Calculated properties

We ran hybrid DFT (HSE06) on TlHClBr(010) surface [Cm] (10.0 Å thick) and found that its ionization potential (IP) is 6.65 eV. We ran WC on a sheet of ZrSe2Cl2 and found that its ionization potential (IP) is 5.88 eV. We ran hybrid DFT (HSE06) on the (11-20) surface of KRhF6 [R-3] (7.5 Å film) and found that its ionization potential (IP) is 9.64 eV. When Pb2SnS2Te(10-10) surface [P-3m1] (11.1 Å thick) is calculated with DFT (r2SCAN) (remark: doubtful: the cell's symmetry or starting geometry may have kept it from a lower structure), the ionization potential (IP) is 4.93 eV. When the (100) surface of ScTe4 [P4/mcc] (12.6 Å film) is calculated with HISS+SOC, the ionization potential (IP) is 5.65 eV. When Ca2MgO3(001) surface [Immm] (19.5 Å thick) is calculated with HSEsol, the ionization potential (IP) is 4.16 eV. When InAl4As3Sb2(010) surface [Cm] (6.3 Å thick) is calculated with DFT (PBEsol), the ionization potential (IP) is 5.17 eV. We ran HSEsol on ordered Rb0.5Li0.5Cl(100) surface [Cmcm] (6.1 Å thick) and found that its ionization potential (IP) is 7.01 eV. When the (11-20) surface of MgCd3ZnTe5 [R3m] (6.8 Å film) is calculated with DFT (r2SCAN), the ionization potential (IP) is 5.58 eV. We ran rev-vdW-DF2 on lead(IV) oxide(110) surface [I4/m] (15.9 Å thick) and found that its ionization potential (IP) is 7.88 eV. We ran PBEsol+D3(BJ) on a (100)-oriented slab of CsAgBr2 (with a thickness of about 10 Å) and found that its ionization potential (IP) is 5.32 eV. We ran SOGGA on InGaSe3(010) surface [Cc] (17.9 Å thick) and found that its ionization potential (IP) is 5.73 eV. We ran DFT (r2SCAN) on the (11-20) surface of RaGaAs [P3m1] (6.5 Å film) and found that its ionization potential (IP) is 2.90 eV. We ran DFT (r2SCAN) on the (100) surface of Li3ClI2 [Imm2] (8.6 Å film) and found that its ionization potential (IP) is 6.82 eV. When the (010) surface of Sc3BiS6 [P21/m] (7.5 Å film) is calculated with hybrid DFT (HSE06), the ionization potential (IP) is 6.37 eV. We ran r²SCAN+rVV10 on the (100) surface of Cs2RbMnO4 [Imm2] (6.3 Å film) and found that its ionization potential (IP) is 2.81 eV.